DFT results

r2SCAN gives AlHf₂Mn₃ [R3̄m, #166] an electrons per atom (filled shells, Hf 5d) of 3.2, a band centre from the Fermi level (filled shells, Hf 5d) of -1.72 eV, an electrons per atom (filled shells, Mn 3d) of 5.6, a band centre from the Fermi level (filled shells, Mn 3d) of -2.73 eV, an electrons per atom (filled shells, Al 3p) of 2.7 and a band centre from the Fermi level (filled shells, Al 3p) of -3.03 eV.
r2SCAN+rVV10 gives Ag₂S₂Se₂SnSr [C2, #5] an electrons per atom (filled shells, Ag 4d) of 9.8, a band centre from the valence band top (filled shells, Ag 4d) of -4.44 eV, an electrons per atom (filled shells, Sn 5s) of 1.2, a band centre from the valence band top (filled shells, Sn 5s) of -9.67 eV, an electrons per atom (filled shells, Sn 5p) of 2.0 and an electrons per atom (filled shells, Se 4p) of 4.8.
r2SCAN gives CoNi₂Sc₄ [R3̄m, #166] an electrons per atom (filled shells, Sc 3d) of 1.9, a band centre from the Fermi level (filled shells, Sc 3d) of -1.79 eV, an electrons per atom (filled shells, Co 3d) of 7.9, a band centre from the Fermi level (filled shells, Co 3d) of -1.80 eV, an electrons per atom (filled shells, Ni 3d) of 8.8 and a band centre from the Fermi level (filled shells, Ni 3d) of -2.23 eV.
r2SCAN gives Ge₁₁Ni₁₈Sc₆ [Immm, #71] an electrons per atom (filled shells, Sc 3d) of 2.0, a band centre from the Fermi level (filled shells, Sc 3d) of -2.62 eV, an electrons per atom (filled shells, Ni 3d) of 8.9, a band centre from the Fermi level (filled shells, Ni 3d) of -2.19 eV, an electrons per atom (filled shells, Ge 4s) of 1.4 and a band centre from the Fermi level (filled shells, Ge 4s) of -9.79 eV.
r2SCAN gives F₁₁InNb₂ [Ibam, #72] an electrons per atom (filled shells, In 5s) of 1.9, a band centre from the valence band top (filled shells, In 5s) of -0.39 eV, an electrons per atom (filled shells, In 5p) of 0.3, a band centre from the valence band top (filled shells, In 5p) of -5.23 eV, an electrons per atom (filled shells, Nb 4d) of 2.2 and a band centre from the valence band top (filled shells, Nb 4d) of -6.25 eV.
r2SCAN+rVV10 gives BiOSbSr₄ [I4mm, #107] an electrons per atom (filled shells, Sb 5p) of 5.0, a band centre from the valence band top (filled shells, Sb 5p) of -1.20 eV, an electrons per atom (filled shells, O 2p) of 5.4 and a band centre from the valence band top (filled shells, O 2p) of -3.16 eV.
r2SCAN predicts that AuGaOSc₄ [Cmcm, #63] has an electrons per atom (filled shells, Sc 3d) of 1.8, a band centre from the Fermi level (filled shells, Sc 3d) of -2.14 eV, an electrons per atom (filled shells, Au 5d) of 9.5, a band centre from the Fermi level (filled shells, Au 5d) of -5.31 eV, an electrons per atom (filled shells, Ga 4s) of 1.3 and a band centre from the Fermi level (filled shells, Ga 4s) of -6.49 eV.
r2SCAN gives Ho(SeO3)Cl [Pnma] an electrons per atom (filled shells, O 2p) of 4.9 and a band centre from the valence band top (filled shells, O 2p) of -2.41 eV.